At the rev-vdW-DF2 level, Ta(CH3C(CH2)(CH3)N)(N(CH3)2)3 adsorbed on Si-terminated TaSi2(10-12) shows a closest Ta(ads)–Si(surf) contact of 2.78 Å, a closest C(ads)–Si(surf) contact of 1.92 Å, a closest H(ads)–Ta(surf) contact of 2.24 Å, a closest N(ads)–Si(surf) contact of 1.88 Å, a r$_{max}$(C–C), adsorbate-internal bonds of 1.56 Å and a longest Ta-N bond length in the adsorbate of 2.33 Å.